DFT results

compound	symmetry	theory	calculated band gap Eg [eV]
barium cobalt niobate	P-3m1, No. 164	v2-sregTM	0.00